First-principles data

RhCo intermetallic (P-6m2, hexagonal), (10-10) biaxial strain, ε = -2.4% | DFT-PBEsol (remark: without LO-TO splitting) | maximum zone-center phonon frequency (no LO-TO splitting) 314 cm⁻¹